## Eu2Pd2Al (#43)
WC results
average DOS within approximately ±0.2 eV of the Fermi level: 1.593 states/eV per atom
electron spin polarization in an energy window around E_F: 66.61 %
maximum site-projected spin moment: 6.693 μB

## Mg2ScTiIr2Zn2 (#115)
DFT (r2SCAN) results
average DOS within approximately ±0.2 eV of the Fermi level: 0.591 states/eV per atom
VRH shear modulus G: 49.71 GPa
E_VRH: 132.0 GPa
elastic stiffness constant C11: 214.0 GPa
elastic stiffness constant C12: 58.98 GPa
elastic stiffness constant C13: 111.2 GPa

## Pd3Zn (#44)
DFT (r2SCAN) results
average DOS within approximately ±0.2 eV of the Fermi level: 0.459 states/eV per atom
mean Fermi speed: 5.886 10⁵ m/s

## Pd6AuCu (P4/mmm), -2.4% uniaxial strain along [001]
DFT (LDA) results
remark: doubtful
average DOS within approximately ±0.2 eV of the Fermi level: 1.056 states/eV per atom

## Hf8Cr (I4/mmm)
r2SCAN+rVV10 results
average DOS within approximately ±0.2 eV of the Fermi level: 1.400 states/eV per atom

## CrPd2 (#63)
SOGGA results
remark: not the ground state
average DOS within approximately ±0.2 eV of the Fermi level: 1.432 states/eV per atom
electron spin polarization in an energy window around E_F: 57.70 %
maximum site-projected spin moment: 2.940 μB

## BiVSe4 (#12)
r2SCAN+D3(BJ) results
average DOS within approximately ±0.2 eV of the Fermi level: 0.560 states/eV per atom
electron spin polarization in an energy window around E_F: 27.00 %
maximum site-projected spin moment: 1.380 μB

## WMoCo (#156)
DFT (LDA) results
average DOS within approximately ±0.2 eV of the Fermi level: 1.077 states/eV per atom
mean Fermi speed: 3.607 10⁵ m/s
electron spin polarization in an energy window around E_F: 6.84 %
maximum site-projected spin moment: 0.845 μB